compound  case  method  remark  result
gaseous Ni(NH3)⁻  doublet, in loosely held pieces, anion of: amminenickel  ωB97X-D3(BJ)  -  Ni-N distance 3.594 Å
the gas-phase protolysis Ni(tmeda)Cl2 + N2H4 → Ni(NH2NH)(tmeda)Cl + HCl  tmeda: tetramethylethylenediamine  ωB97X-D3(BJ)  a ground state's spin is unsure  Ni-N distance (new bond in the first product) 1.95 Å; Ni-N Mayer bond order (new bond in the first product) 0.97; Hirshfeld charge on the Ni in the first product 0.23 e
gaseous Ni(NH3)⁺  doublet, cation of: amminenickel  ωB97X-D3(BJ)  -  Ni-N distance 1.995 Å
gaseous Ni(Me-amd)2  Me-amd: N,N'-dimethylacetamidinate  PBE0-D3(BJ)  -  Ni-N distance (centre to ligand) 1.902 Å; intrinsic atomic orbital charge on the central Ni 0.88 e; Bader charge on the central Ni 0.95 e